Calculated properties

Crystal; System; Theory; Remark; Mixing energy relative to isostructural CuO and CuS sheets [meV per atom]
Cu2SO; 2D sheet; PBE+D2; doubtful: it includes the strain energy of another functional's geometry; 154.0